Calculated properties

Within r²SCAN, zinc beryllium telluride (ZnBe3Te4) (space group P-43m) is found to have a mean linear thermal expansion at 300 K of 8.7 ppm/K, a mean linear thermal expansion from 300 to 1000 K of 10.0 ppm/K, a fully quasi harmonic thermal expansion at 300 K of 9.0 ppm/K, a mean Gruneisen parameter at 300 K of 0.98, a thermal pressure at 300 K of 1.5 MPa/K and a zero point swelling of 0.70 % of volume.

Within r²SCAN, AcTiAsO2 (space group Cmcm) (at 600 K) is found to have a median free path (heat carriers) of 6.4 nm, a median speed (heat carriers) of 2.6 km/s and a median lifetime (heat carriers) of 2.9 ps.

Within r²SCAN, SmAsO4 (space group I41/amd) is found to have an isochoric specific heat at 298 K of 0.383 J/(g K).

cesium holmium cadmium telluride (CsHoCdTe3) (space group Cmcm) was studied in r2SCAN and r2SCAN+rVV10, where its static dielectric constant equals 11.7.

Cu2Ga2Te3Se (space group C2) was studied in HSE06+SOC, where its undoped Seebeck coefficient (600 K) equals -552 μV/K and its undoped Seebeck coefficient (900 K) equals -328 μV/K.

monazite-type strontium chromate was studied in r²SCAN, where its nearest neighbours (Cr–O) equals 1.63 Å and its nearest neighbours (Sr–O) equals 2.58 Å.

Within r2SCAN+rVV10 and r2SCAN, CuAu-I-type Ga2SbAs is found to have an elastic constant (C11) of 124 GPa, an elastic constant (C12) of 22.0 GPa, an elastic constant (C13) of 45.2 GPa, an elastic constant (C33) of 102 GPa, an elastic constant (C44) of 50.0 GPa and an elastic constant (C66) of 28.3 GPa.

Holes in Cs2Se3 (space group Cmc21) was studied in r2SCAN+SOC (remark: The undoped crystal's own electrons and holes change the coefficient by 10 μV/K or more up to 10¹⁹ per cm³ at 900 K, and the second set's often at heavier doping and lower temperature too. Those values, of which some even have their sign reversed, hang on the gap, and on giving electrons and holes the same relaxation time. r2SCAN usually makes a gap too narrow. HSE06 gives these bands a gap of 1.63 eV), where its Seebeck coefficient at 900 K (doping 1e+18 per cm³) equals -400 μV/K, its Seebeck coefficient at 900 K (doping 1e+19 per cm³) equals 494 μV/K, its Seebeck coefficient at 900 K (doping 1e+20 per cm³) equals 374 μV/K and its Seebeck coefficient at 900 K (doping 1e+21 per cm³) equals 175 μV/K.

GeIr2Se5 (space group P2/m) was studied in HSE06+SOC, where its undoped Seebeck coefficient (best conducting, 900 K) equals -347 μV/K, its undoped Seebeck coefficient (second, 900 K) equals -358 μV/K and its undoped Seebeck coefficient (third, 900 K) equals 714 μV/K.

Within r²SCAN, Si5O(PO4)6 (space group R-3) is found to have a thermal pressure at 300 K (a) of 1.1 MPa/K, a thermal pressure at 300 K (b) of 1.1 MPa/K and a thermal pressure at 300 K (c) of 0.46 MPa/K.

Holes in Ba2Lu2O5 (space group Ima2) was studied in r2SCAN+SOC, where its Seebeck coefficient at 600 K (doping 1e+18 per cm³) equals 674 μV/K, its Seebeck coefficient at 600 K (doping 1e+19 per cm³) equals 476 μV/K, its Seebeck coefficient at 600 K (doping 1e+20 per cm³) equals 282 μV/K and its Seebeck coefficient at 600 K (doping 1e+21 per cm³) equals 126 μV/K.

Within r²SCAN, nickel platinum silicide (Ni7PtSi8) (space group P-1) (at 600 K) (remark: metallic, and in good metals electrons carry most of the heat; the lattice part leaves out scattering by electrons, so may be too high) is found to have a lattice thermal conductivity of 2.5 W/(m K), an isotopically pure lattice thermal conductivity of 2.5 W/(m K), a lattice thermal conductivity in 100 nm grains of 2.0 W/(m K), a lattice thermal diffusivity of 0.78 mm²/s, an isochoric heat capacity of 3.24 MJ/(m³ K) and a heat capacity weighted anharmonic linewidth percent of frequency of 2.7.

Within HSE06+SOC, valence-band holes in double perovskite Ca2MgTeO6 is found to have a Seebeck coefficient at 900 K (doping 1e+18 per cm³) of 880 μV/K, a Seebeck coefficient at 900 K (doping 1e+19 per cm³) of 682 μV/K, a Seebeck coefficient at 900 K (doping 1e+20 per cm³) of 483 μV/K and a Seebeck coefficient at 900 K (doping 1e+21 per cm³) of 287 μV/K.

Within r2SCAN+SOC, valence-band holes in Al(IO3)3 (aluminum iodate) (space group P63) (remark: The holes are so heavy that they may hop rather than move in bands, which the calculation assumes) is found to have a Seebeck coefficient at 300 K (doping 1e+18 per cm³) of 767 μV/K, a Seebeck coefficient at 300 K (doping 1e+19 per cm³) of 569 μV/K, a Seebeck coefficient at 300 K (doping 1e+20 per cm³) of 370 μV/K and a Seebeck coefficient at 300 K (doping 1e+21 per cm³) of 164 μV/K.

Within r²SCAN, Ag2BeSiSe4 (space group I-4) is found to have a highest phonon frequency of 492 cm-1, a highest longitudinal phonon frequency at gamma of 489 cm-1, a mean phonon frequency of 194 cm-1, a Debye temperature of the mean phonon frequency of 372 K, a widest phonon gap of 153 cm-1 and a zero point energy of 36.1 meV/atom.

Ag2CdGeTe2Se2 (space group C2) was studied in r2SCAN+SOC (remark: The undoped crystal's own electrons and holes change the coefficient by 10 μV/K or more up to 10¹⁹ per cm³ at 600 K and up to 10²⁰ at 900 K, and the second set's often at heavier doping and lower temperature too. Those values, of which some even have their sign reversed, hang on the gap, and on giving electrons and holes the same relaxation time. r2SCAN usually makes a gap too narrow. HSE06 gives these bands a gap of 0.67 eV), where its undoped conductivity over relaxation time (third, 300 K) equals 0.0065 ×10¹⁸ per Ω m s, its undoped conductivity over relaxation time (third, 600 K) equals 0.22 ×10¹⁸ per Ω m s and its undoped conductivity over relaxation time (third, 900 K) equals 0.89 ×10¹⁸ per Ω m s.